Calculated properties

Task: estimate the transition-state theory on PBE0-D3(BJ)//ωB97M-V result for the gas-phase reaction Al(acac)3 + NH3 → Al(NH2)(acac)2 + Hacac (acac: acetylacetonato) (remark: not checked against measurements; the barrier from the reactants' complex may be much higher).
Answer: log10(k′/s⁻¹), with k′ the pseudo-first-order rate constant at 100 Pa co-reactant and 200 °C -11.6, log10(k′/s⁻¹), with k′ the pseudo-first-order rate constant at 100 Pa co-reactant and 300 °C -9.1 and log10(k′/s⁻¹), with k′ the pseudo-first-order rate constant at 100 Pa co-reactant and 400 °C -7.4

Q: What does transition-state theory on ωB97M-V//PBE0-D3(BJ) give for the gas-phase reaction BCl3 + NH3 → BCl2(NH2) + HCl (remark: not checked against measurements; the barrier from the reactants' complex may be much higher)?
A: The log10(k′/s⁻¹), with k′ the pseudo-first-order rate constant at 100 Pa co-reactant and 200 °C is 0.6, the log10(k′/s⁻¹), with k′ the pseudo-first-order rate constant at 100 Pa co-reactant and 300 °C is 1.0 and the log10(k′/s⁻¹), with k′ the pseudo-first-order rate constant at 100 Pa co-reactant and 400 °C is 1.3.